DFT results

Q: What does DFT (PBE) give for MgCuO2 (space group P-6m2)?
A: The density ρ is 4.435 g/cc, the ⟨dNN⟩ is 2.040 Å, the cell length a is 3.533 Å, the unit-cell parameter c is 4.152 Å and the shortest Cu–X distance (X any atom) is 2.040 Å.

Q: What does PET-MAD-S 1.6 (machine-learned potential) give for ordered Sc₀.₇₅In₀.₂₅N (space group R3̄m)?
A: The cell volume per atom is 11.6 A^3/atom.

Task: estimate the DFT (PBEsol) result for Pt₂HfSi (platinum hafnium silicide) (space group P2₁/m).
Answer: electronic density of states near the Fermi level (within about 0.2 eV) 0.424 states/eV per atom

Task: estimate the SevenNet-l3i5 (machine-learned potential) result for ordered Ge₀.₂₅Si₀.₇₅O₂ (space group C2/m) (under uniaxial strain of +2% in the [001] direction).
Answer: strain energy 2.756 meV per atom and axial stress under uniaxial loading (tensile positive) 5.290 GPa